crystal; symmetry; case; method; remark; result
C10H6Cl2N2S2; P-1, No. 2; -; r2SCAN+D3(BJ)-ATM; doubtful; hole conductivity effective mass (directional harmonic mean) 6.192 m_0
Y2Si2O7; Fd-3m, No. 227; uniaxial ε_[110] = +1%, ε_⊥ = 0; PET-MAD-S 1.6 (machine-learned potential); -; "strain energy 1.355 meV/atom; uniaxial tensile stress (negative in compression) 4.164 GPa"
MgCo6As4; P-6m2, No. 187; -; PET-OMat-S (machine-learned potential); -; min. optical phonon freq. at Γ (imag. as negative) 116.5 1/cm
BaZrTiO5; C2/c; -; MACE-MPA-0 (machine-learned potential); -; min. optical phonon freq. at Γ (imag. as negative) 54.35 1/cm
Ba2Bi2O7; C2/m, No. 12; -; evGW0@r2SCAN; -; computed VBM–CBM gap 3.3 eV
Li8In; I4/mmm, No. 139; keeping the Li8Ag lattice; LDA; doubtful: the k-mesh, or the interpolation on it, may be too coarse; D(E) averaged from about 0.2 eV below to about 0.2 eV above E_F 0.402 states/eV per atom
ZrSnTe4; Cmc21, No. 36; +1.5% [010] uniaxial strain; HSE06+D3; -; maximum distance from Te to its first-shell neighbors 3.076 Å
MgLaPt2Al2; P-3m1; -; PET-MAD-S 1.6 (machine-learned potential); -; atomic volume 20 Å^3/atom
AgAlSiTe2Se2; P1, No. 1; -; r2SCAN; doubtful; hole conductivity effective mass (directional harmonic mean) 1.253 m_0
ZrSnPtSe6; P3m1, No. 156; -; rVV10; -; atomic volume 25 Å^3/atom
C2H2N2S; Pnma, No. 62; P = 2 GPa; r2SCAN+D3(BJ); -; "maximum distance from H to its first-shell neighbors 1.018 Å; dilatation ΔV/V -12.71 %"
Sn3Ge2Si3; P3m1, No. 156; -; GFN1-xTB (tight binding); -; "modulus of rigidity (Hill average) 18.13 GPa; Young's modulus (Voigt–Reuss–Hill average) 49.39 GPa; elastic stiffness constant C11 79.33 GPa; elastic stiffness constant C12 49.63 GPa; elastic stiffness constant C13 42.22 GPa; elastic stiffness constant C33 112.8 GPa"
La3Cu2Sn4; C2/m; -1% biaxial strain in the (100) plane; LDA; -; D(E) averaged from about 0.2 eV below to about 0.2 eV above E_F 0.428 states/eV per atom
Ir3Sn7; Im-3m, No. 229; -; PBEsol; -; D(E) averaged from about 0.4 eV below to about 0.4 eV above E_F 0.286 states/eV per atom
Ga4Se3S; P63mc, No. 186; -; rev-vdW-DF2; -; atomic volume 24 Å^3/atom
Zr4GaB; P4/mcc, No. 124; -; HSE06; -; computed VBM–CBM gap 0.0 eV